First-principles data

According to PBEsol ΔSCF on r2SCAN+rVV10 geometries, a C atom (in C3H6O2; bonded to 2 H and 2 C) of reacted EtCOOH (inserted into a surface Si-Si bond) on Si(100)-(2×1), with one H on each dimer atom (coverage 0.85 per nm²) (remark: other products may be lower) has a core-level C 1s binding energy (from the vacuum level of the adsorbate-free surface, calibrated to one measured line) of 289.74 eV. At the HISS level, an O vacancy capturing one H in amorphous In-Ga-O (In:Ga = 2:1) (mean over sites) (remark: a learned potential made the glass; not checked against measurements; leaves out sites that trap nothing, so probably too deep for the whole film; some of its traps are shallow in r2SCAN, and may ionise in a larger cell) shows a transition level below conduction band (+1/-1) of -0.74 eV and a transition level below conduction band (+1/-1, after any downhill hop at each charge) of -0.80 eV. At the r2SCAN ΔSCF on r2SCAN+rVV10 geometries level, an O atom (bonded to H and S; donating an H bond to O) of intact adsorbed MeSO3H on hydroxylated monoclinic HfO2(-111), with 2.3 terminal OH and 2.3 bridging OH per nm² (coverage 0.76 per nm²) (remark: not checked against measurements; at best metastable, as a reacted form is lower) shows a core-level O 1s binding-energy shift (relative to O bonded to H and S in gaseous MeSO3H) of -0.44 eV, an initial-state part of the O 1s shift (relative to O bonded to H and S in gaseous MeSO3H) of 1.03 eV and a final-state (screening) part of the O 1s shift (relative to O bonded to H and S in gaseous MeSO3H) of -1.47 eV. According to r2SCAN+rVV10, tricarbonyl(1,3-cyclohexadiene)ruthenium adsorbed on a full inhibitor layer of pyridine (bound by pyridine → pyridine*; 2.5 per nm²), less one molecule per cell, on Ru(0001) (clean surface) (1.57 nm² cell) has a shortest distance from the molecule's C to the surface's Ru of 1.99 Å, a height of the precursor's Ru above the undisturbed layer's top heavy atom of 0.1 Å and a net Bader charge of the adsorbed molecule of -1.57 e. According to r2SCAN+rVV10, the reaction Ge2H6(g) → GeH3* + GeH3* (dissociative adsorption; the two halves go to facing atoms of two dimer rows) at whichever two nearby dimer atoms give the lowest path (bare Ge and bare Ge) on clean Si(001) 2×1 surface terminated by two atomic layers of Ge (2.36 nm² cell) (remark: this method missed its lab check on barriers) has an activation barrier (from the adsorbed state) of 0.64 eV, a transition-state energy (relative to the separated reactants) of 0.02 eV, a reverse barrier of 1.45 eV and an overall barrier (largest rise from any state to a later one) of 0.64 eV. According to rev-vdW-DF2, adsorbed SiOH on the Ru/Si-terminated (110) surface of CsCl-type RuSi has a net Bader charge on the adsorbate of 0.54 e, a work function change on adsorption (one adsorbate per 0.97 nm²) of -0.46 eV and a highest harmonic wavenumber of the adsorbate of 3683 cm-1. According to r²SCAN, Cu on Nb's site in Nb2N (space group P-31m) (remark: not checked against measurements) has a solution energy (against bulk Cu and bulk Nb) of 2.63 eV. At the r2SCAN+rVV10 level, the reaction RuO4 → RuO3* + O* at a full inhibitor layer of 1,2,4-triazole (bound by triazole → C2H2N3* + ½ H2; 5.4 per nm²) on Cu(111) (clean surface) (1.48 nm² cell) (remark: not checked against measurements; the inhibitors move aside, over an unknown barrier; the top may be a constrained point on the way into the layer) shows a transition-state energy (relative to the separated reactants) of -0.27 eV and a shift of the transition-state energy by the inhibitor (inhibited less uninhibited surface, each at its best site) of 2.54 eV. At the HSE06+rVV10 on r2SCAN+rVV10 geometries level, one Pd atom on free-standing monolayer 1T-PtS2 with two S vacancies, one in each face and as close as they can be (remark: not checked against measurements; the empty opening is metastable) shows a barrier to pass through the sheet from where it lands of 2.56 eV. At the r²SCAN level, an interstitial O2 molecule in amorphous In-Ga-Zn oxide (In:Ga:Zn = 3:1:1) (at a site beside a void where it rests at charge 0 as a triplet O2 molecule, with O bonded to no metal, and O bonded to no metal) (remark: a learned potential made the glass; not checked against measurements, and a related check on crystals missed; one site in one model; in a larger cell the conduction band may take its electrons; includes a lasting rearrangement of the glass) shows a transition level below conduction band (-1/-2) of -0.06 eV. According to transition-state theory on rev-vdW-DF2//r2SCAN+rVV10, the reaction MoO2Br2 → MoO2Br* + Br* at a full inhibitor layer of bis(dimethylamino)dimethylsilane (bound by SiMe2(NMe2)2 → SiC4H12N* + C2H6N*; 1.1 per nm²), less one molecule per cell, on bare TiN(100) (1.78 nm² cell, gas at 10 Pa) (remark: not checked against measurements; its electronic state is in doubt; the product can fall back, so it assumes a further step that takes 1 s; with estimated vibrations) has a log10 of the net rate per site in s⁻¹, ignoring competing reactions (250 °C) of -4.7, a log10 of the net rate per site in s⁻¹, ignoring competing reactions (400 °C) of -3.4 and a log10 of the net rate per site in s⁻¹, ignoring competing reactions (550 °C) of -2.6. According to harmonic transition-state theory on optB88-vdW//rev-vdW-DF2, the reaction SiI2N(C(CH3)(NCH3))(CH3)* → SiIN(C(CH3)(NCH3))(CH3)* + I* on Ni/Si-terminated NiSi(111) (remark: the same calculation in rev-vdW-DF2 missed its lab check on barriers) has a log10 of the forward rate constant in s⁻¹ (200 °C) of 10.8, a log10 of the forward rate constant in s⁻¹ (300 °C) of 11.1, a log10 of the forward rate constant in s⁻¹ (400 °C) of 11.3 and a log10 of the backward rate constant in s⁻¹ (300 °C, per site at unit coverages) of 7.6. According to r2SCAN+rVV10, wurtzite AlN with a Sc cation site fraction of 50% and every dopant column along c fully occupied (stress-free, Al24Sc24N48 cell) has an effective coordination number of Al of 4.0, a mean bond length of Al of 1.907 Å, an effective coordination number of Sc of 4.0, a mean bond length of Sc of 2.095 Å, an effective coordination number of N of 3.7 and a mean bond length of N of 1.979 Å. At the HSE06 on r2SCAN geometries level, an O atom (bonded to 1 In, 1 Ga and 1 Zn; 3.02 Å from the defect) at interstitial H (charge -1; as H on metal; nearest metals Zn at 1.6 Å, Zn at 1.7 Å, Ga at 3.1 Å, In at 3.3 Å and In at 3.3 Å) in a-InGaZnO (In:Ga:Zn = 3:1:2) (remark: such values missed their lab check; a learned potential made the glass; usually not the lowest form at this charge) shows a quadrupole coupling C_Q of ¹⁷O of -3.24 MHz. According to LAK on r2SCAN geometries, an H atom (neighbours Ga at 1.67 Å (which has 4 O), In at 2.00 Å (5 O); nearest O at 2.46 and 2.53 Å) at an O vacancy holding one H (charge 0; as H on metal; the missing O was bonded to 3 In and 1 Ga; nearest metals Ga at 1.9 Å, In at 2.3 Å, In at 2.5 Å, In at 2.8 Å and In at 2.9 Å) in low-density amorphous InGaZnO4 (5.53 g/cm³) (remark: a learned potential made the glass; this form is never the stable one in HSE06) has a net s spin on the atom (in its PAW sphere) of 0.005 electrons. According to ωB97X-D3(BJ), a ligand-exchange intermediate for MoCl5(g) + AlI3(g) → MoCl4I(g) + AlClI2(g) (doublet, with both the old and the new bonds) has a Al-Cl distance (bond that the reaction forms) of 2.23 Å and a Al-Cl Mayer bond order (bond that the reaction forms) of 0.73. At the r²SCAN level, an In atom (bonded to 5 O and 1 H; to 6 O without the defect; 1.85 Å from the defect) at an O vacancy holding two H (charge 0; as two H on metals; the missing O was bonded to 1 In and 2 Ga; nearest metals Ga at 1.8 Å, In at 2.1 Å, Ga at 2.5 Å, Zn at 3.3 Å and Ga at 3.4 Å) in a-InGaZnO (In:Ga:Zn = 2:3:1) (remark: such values missed their lab check, which had only other elements; a learned potential made the glass) shows a quadrupole coupling C_Q of ¹¹⁵In of 195 MHz and a field-gradient asymmetry η of 0.38. According to PBE0-D3(BJ)/SMD//B3LYP-D4, the aqueous HF + H3PO4 etch step that breaks the Si-O bond of the SiO2 model cluster Si(OSiH3)F2-OSiH3 (3 further explicit waters, etchant at 1 mol/L, its parts already together, associative path) (remark: this method missed its lab check) has a Gibbs energy barrier at 25 °C (largest rise from the reactants or any minimum reached first) of 57.3 kJ/mol and a log10 of the Eyring rate per bond in s⁻¹ (25 °C, 1 mol/L of preassociated etchant) of 2.8. At the optB88-vdW//r2SCAN+rVV10 level, the reaction [C2H5S]* + MoCl5 → Cl* + [C2H5S]MoCl4 at a full inhibitor layer of ethanethiol (bound by EtSH → C2H5S* + ½ H2; 5.9 per nm²) on Mo(110) (clean surface) (1.54 nm² cell) (remark: not checked against measurements) shows a reaction energy (from the separated reactants to the separated products) of -0.04 eV. At the CCSD(T)//ωB97X-D3(BJ) level, the gas-phase dissociative ionization e⁻ + SiMe2(NH2) → SiMe(NH2) + CH3⁺ + 2 e⁻ (remark: not checked against measurements) shows a thermochemical threshold energy at 0 K of 11.84 eV. According to rev-vdW-DF2, an ordered monolayer of the phosphonic acid C6H7O3P (R-PO(OH)2 → RPO3* + H2, R = phenyl) on bare W(110) (3.54 molecules per nm², 1 per cell) (remark: this kind of calculation missed its lab check; such tilts were far too large) has a tilt of the tails from the surface normal of 1 degrees. At the optB86b-vdW level, an antiparallel bilayer of SnSe2 on ZrSe2 in AbC CbA stacking (sites lettered from the bottom, anions in capitals, strained to a common lattice) (remark: not checked against measurements) shows an electrostatic potential step (vacuum above minus below) of 76.7 mV. At the B3LYP-D4/C-PCM level, the bond-breaking attack of water aided by F⁻ on the Si–Si bond of the Si model cluster Si(OH)3-SiH3 in aqueous solution (3 further explicit waters, etchant at 1 mol/L, associative path) (remark: this method missed its lab check) shows a Gibbs energy rise at 25 °C (between the two points that set ωB97M-V's barrier) of 88.3 kJ/mol. According to r2SCAN+rVV10, Sc-substituted wurtzite AlN (33.3% of all cation sites) with substitution limited to every second c-plane cation layer (stress-free, Al32Sc16N48 cell, uniform polarization reversal through the layered hexagonal structure) (remark: not checked against measurements) has a switching barrier of 106.1 meV per formula unit and an energy of the reversed state relative to the start, with the dopants left in place of 0.0 meV per formula unit. At the HSE06 + Boltzmann transport with a constant mean free path level, Ta2Se3 (space group P21/m) (r2SCAN structure, axes b < a < c) (remark: the same calculation in r2SCAN missed its lab check; a component's sign depends on the scattering that is assumed; so anisotropic that a polycrystal's value can lie far from the mean) shows an ordinary weak-field Hall coefficient at 295 K (negative if electron-like) (averaged over directions) of 7.20 ×10⁻¹⁰ m³/C. According to ωB97M-V//ωB97X-D3(BJ), gaseous Si(CF3)F (name: fluoro(trifluoromethyl)silicon) has a Si 3p share of the orbital emptied by vertical ionization of 34 %, a Si 3s share of the orbital emptied by vertical ionization of 24 %, a F 2p share of the orbital emptied by vertical ionization of 22 %, a C 2p share of the orbital emptied by vertical ionization of 9 %, a C 2s share of the orbital emptied by vertical ionization of 6 % and a share of the orbital emptied by vertical ionization that lies outside the free atoms' occupied shells of 6 %. At the r²SCAN level, 3C-SiC (F-43m) at a substitutional Sn doping level of 7.6×10²⁰/cm³ (1.56% of C sites) (periodic array of neutral dopants, at the undoped r2SCAN lattice, no spin-orbit coupling) (remark: not checked against measurements) shows a calculated band gap of the undoped host of 1.720 eV. At the rev-vdW-DF2 level, the isomerization of cyclic C5* to CCCCC* over Rh(111) (ring-C5: a ring of bare carbon atoms) (remark: not checked against measurements) shows a reaction energy (each species adsorbed separately) of -1.61 eV. At the r2SCAN+rVV10 level, the reaction H2S(g) → SH* + H* (dissociative adsorption; SH goes to the In atom and H to the P atom) at the two atoms of one dimer (bare In and bare P) on InP (001) (clean, 2x4 mixed-dimer reconstruction) (2.77 nm² cell) (remark: not checked against measurements) shows an adsorption energy before reaction (negative if bound) of -0.52 eV and a reaction energy (from the separated reactants to the product) of -1.15 eV. At the rev-vdW-DF2 level, OH on Si-precovered (16.1 nm⁻²), Si-terminated CoSi2(111) (1.12 nm² cell) shows a net Bader charge on the adsorbate of -0.80 e, a work function change on adsorption of -0.15 eV and a highest harmonic wavenumber of the adsorbate of 3689 cm-1. At the B2GP-PLYP-D3(BJ)//ωB97X-D3(BJ) level, gaseous Nb(NtBu)H2 (name: (tert-butylimido)dihydridoniobium) (remark: not checked against measurements) shows a vertical ionization energy of 6.94 eV, a vertical electron affinity of 0.36 eV, an adiabatic electron affinity of 0.91 eV and an anion vertical detachment energy of 1.37 eV. At the DLPNO-CCSD(T)/CBS//B3LYP-D4 plus ωB97M-V/SMD solvation level, HF2⁻-induced rupture of the Ge–H bond of GeH3-H in aqueous media (3 further explicit waters, etchant at 1 mol/L, direct path with no adduct) (remark: this method missed its lab check; the change with temperature is unreliable; ωB97M-V's barriers for Ge and SiGe are far above those from measured etch rates) shows a log10 of the Eyring rate per bond in s⁻¹ (80 °C, 1 mol/L of etchant) of -9.7.